When the band of the rock of CH3 bonded to N (the 3rd highest in wavenumber of 3 such; 2 modes per cell) at the reacting site after the step SiMe3(NMe2) → SiMe3* + NMe2* on bare Si(100), with buckled dimers (p(2×2)) (1.2 nm² cell) is calculated with r2SCAN+rVV10 (remark: the product may have lower forms), the harmonic wavenumber of the lowest mode in the band is 1075 1/cm and the harmonic wave number of the uppermost mode in the band is 1107 1/cm.

When the band of the rock of NH2 bonded to Si (2 modes per cell) at the reacting site after the step N-H* + Hf(NEtMe)4 → N-Hf(NEtMe)3* + HNEtMe on NH$_{2}$-terminated α-cristobalite SiO$_{2}$(101) (4.9 NH$_{2}$/nm²) (1.6 nm² cell) is calculated with r2SCAN+rVV10 (remark: such values missed their lab check in r2SCAN+rVV10; one of several forms of this termination; the product may have lower forms), the harmonic wavenumber of the lowest mode in the band is 890 1/cm, the harmonic wave number of the uppermost mode in the band is 898 1/cm, the vibrational wavenumber (harmonic, probing field normal to the surface) is 890 1/cm and the ν̃_harm for in-plane polarised light is 895 1/cm.

When the band of the antisymmetric C-H stretch of CH3 bonded to N (the higher in wavenumber of 2 such; 3 modes per cell) at the reacting site after the step N-H* + Hf(NMe2)4 → N-Hf(NMe2)3* + HNMe2 on β-Si$_{3}$N$_{4}$(0001) (NH$_{2}$: 6.0 nm⁻², NH: 6.0 nm⁻²) (1.5 nm² cell) is calculated with r2SCAN+rVV10 (remark: such values missed their lab check in r2SCAN+rVV10; the product may have lower forms), the harmonic wavenumber of the lowest mode in the band is 3059 1/cm and the harmonic wave number of the uppermost mode in the band is 3076 1/cm.

We ran r2SCAN+rVV10 on the band of the antisymmetric deformation of CH3 bonded to Si (6 modes per cell) at the reacting site after the step O-H* + SiMe3(NMe2) → O-SiMe3* + HNMe2 on amorphous Al$_{2}$O$_{3}$ surface carrying 7.2 × 10¹⁴ OH/cm² (1.1 nm² cell) (remark: such values missed their lab check in r2SCAN+rVV10; one small patch, and a learned potential made the glass; the product may have lower forms) and found that its harmonic wavenumber of the lowest mode in the band is 1431 1/cm and its harmonic wave number of the uppermost mode in the band is 1455 1/cm.